* 3C polytype of SiC (F-43m) with zinc substituting for 3.12% of the silicon at a dopant density of 1.5×10²¹ cm⁻³, periodic neutral impurities, r2SCAN lattice of the undoped host, spin-orbit coupling neglected: TASK on r2SCAN geometries (remark: not checked against measurements; its carriers are neither clearly free nor bound; the valence band edge is ill-defined) computed mean energy of the second-lowest minority-spin impurity band in the gap (above the valence band edge) 0.48 eV, computed bottom of the second-lowest minority-spin impurity band in the gap (above the valence band edge) 0.37 eV, computed top of the second-lowest minority-spin impurity band in the gap (above the valence band edge) 0.61 eV, filling of the second-lowest minority-spin impurity band in the gap 4 %, share on Zn of the second-lowest minority-spin impurity band in the gap 15 %, share on Zn's neighbors of the second-lowest minority-spin impurity band in the gap 37 %
* 4H-SiC (P63mc) with Tl on 2.78% of the C sites (1.3×10²¹ cm⁻³), periodic array of neutral dopants, site beside 4 Si (hexagonal), at the undoped r2SCAN lattice, site symmetry 3m, no spin-orbit coupling: TASK on r2SCAN geometries (remark: not checked against measurements; another form is close in energy, and other methods may prefer it) computed mean energy of the second-lowest minority-spin impurity band in the gap (above the valence band edge) 1.80 eV, computed bottom of the second-lowest minority-spin impurity band in the gap (above the valence band edge) 1.44 eV, computed top of the second-lowest minority-spin impurity band in the gap (above the valence band edge) 2.59 eV, filling of the second-lowest minority-spin impurity band in the gap 81 %, share on Tl of the second-lowest minority-spin impurity band in the gap 33 %, share on Tl's neighbors of the second-lowest minority-spin impurity band in the gap 26 %